Computed values

Formula, Symmetry, System, Method, Remark, Energy of formation [eV/atom], measured
tetragonal Ti4IrAg3, #123, -, PBEsol, -, -0.1, -
V6CuNi, Pm-3, -, LDA, -, -0.1, -
orthorhombic SnCdSSe, #25, -, PBE, -, -0.4, -
tetragonal SrCaSn2O6, #123, -, PBEsol, -, -2.2, -
rhombohedral Mo3TaCo12, #166, -, PBE, doubtful: it includes the strain energy of another functional's geometry, 0.0, -
monoclinic MoPdSi2, #4, -, optB86b-vdW, doubtful: it includes the strain energy of another functional's geometry, -0.4, -
monoclinic ZrPtNi2Si4, #6, -, WC, doubtful: it includes the strain energy of another functional's geometry, -0.6, -
tetragonal Ga3P2As, #119, -, PBEsol, doubtful: it includes the strain energy of another functional's geometry, -0.4, -
trigonal Re2SSe3, #156, -, LDA, doubtful: it includes the strain energy of another functional's geometry, -0.2, -
orthorhombic Ba3ZrSn2O9, #65, -, MACE-MPA-0+D3(BJ) (machine-learned potential), -, -2.8, -
InBSb2, Pmma, -, LDA, -, 0.5, -
cubic perovskite lead hafnium oxide, -, Pmmm prior to relaxation, PBE, -, -2.5, -
rhombohedral In2TeP, #166, -, LAK, doubtful: it includes the strain energy of another functional's geometry, -0.2, -
orthorhombic TiGeSi, #22, -, revPBE, -, -0.4, -
KAgO, R3m, -, PBE, -, -0.4, -
Pd3In2AlI2, I-4m2, -, PBE, doubtful: it includes the strain energy of another functional's geometry, -0.4, -
RbK5Br6, C2/m, -, PBEsol, -, -1.9, -
cubic vanadium(IV) carbide, -, -, PBE, -, -0.5, formation enthalpy -101.9 kJ/mol (NaCl type)
orthorhombic Si3C2, #44, -, SevenNet-0 (machine-learned potential), doubtful: it includes the strain energy of another functional's geometry, 0.4, -
tetragonal Ag4SrSe2I2, #123, -, PBEsol, -, -0.5, -
monoclinic Cd2Zn2SSe3, #6, -, PBEsol, -, -0.6, -
trigonal Ce2ZrO6, #164, -, optB88-vdW, doubtful: it includes the strain energy of another functional's geometry, -3.7, -
monoclinic WMoS4, #10, -, PBE, doubtful: it includes the strain energy of another functional's geometry, -0.6, -
Sr2TiVTe6, P-3m1, -, PBE, -, -0.9, -